* BiNi$_{2}$SbO$_{6}$ (space group P-1, triclinic): r2SCAN+U+rVV10 theoretical density 7.87 g/cc, energy above the convex hull of competing phases 76 meV atom⁻¹
* ordered Sn$_{0.125}$Ge$_{0.875}$ (space group P-43m, cubic): r2SCAN+rVV10 theoretical density 5.41 g/cc, energy above the convex hull of competing phases 34 meV atom⁻¹, cohesive energy 3.95 eV/atom, D(E$_{F}$) 0.01 per eV per atom
* BaTl2Sb (space group P4mm): r2SCAN+rVV10 theoretical density 8.11 g/cc, energy above the convex hull of competing phases 0 meV atom⁻¹, cohesive energy 3.05 eV/atom, D(E$_{F}$) 0.25 per eV per atom
* Ta3SiTe6 (space group Pnma): r2SCAN+rVV10 theoretical density 8.52 g/cc, energy above the convex hull of competing phases -1 meV atom⁻¹, cohesive energy 4.93 eV/atom, D(E$_{F}$) 0.37 per eV per atom
* CdBeTe$_{2}$ (space group Pna2$_{1}$, orthorhombic): r2SCAN+rVV10 theoretical density 5.61 g/cc, energy above the convex hull of competing phases 17 meV atom⁻¹, cohesive energy 3.01 eV/atom
* Ga$_{4}$SnSb$_{2}$Te (space group P-4m2, tetragonal): r2SCAN+rVV10 theoretical density 5.46 g/cc, cohesive energy 3.09 eV/atom, D(E$_{F}$) 0.041 per eV per atom
* LuFeAl (space group Amm2, orthorhombic): DFT-r2SCAN theoretical density 8.22 g/cc, energy above the convex hull of competing phases 2 meV atom⁻¹, cohesive energy 4.52 eV/atom, D(E$_{F}$) 0.53 per eV per atom
* Sr$_{5}$Cu$_{2}$O$_{8}$ (space group I4/mmm, tetragonal): r2SCAN+rVV10 theoretical density 5.49 g/cc, energy above the convex hull of competing phases 36 meV atom⁻¹, cohesive energy 5.05 eV/atom
* Ga$_{32}$Al$_{15}$AsO$_{72}$ (space group P3, trigonal): DFT-r2SCAN theoretical density 5.72 g/cc, energy above the convex hull of competing phases 41 meV atom⁻¹, cohesive energy 5.35 eV/atom
* Mg$_{5}$O(OH)$_{8}$ (space group P-3m1, trigonal): r2SCAN+rVV10 theoretical density 2.58 g/cc, energy above the convex hull of competing phases 10 meV atom⁻¹, cohesive energy 4.43 eV/atom
* tetragonal Sr$_{2}$NiMoO$_{6}$: DFT-r2SCAN theoretical density 5.84 g/cc, energy above the convex hull of competing phases -27 meV atom⁻¹
* EuMoO$_{4}$ (space group I4$_{1}$/a, tetragonal): r2SCAN+U+rVV10 theoretical density 6.42 g/cc, energy above the convex hull of competing phases -52 meV atom⁻¹, D(E$_{F}$) 0.58 per eV per atom